First-principles data

With DFT-r2SCAN, we obtain for RbOsO3 [R-3m] a magnetic moment of 0.00 Bohr magnetons per atom.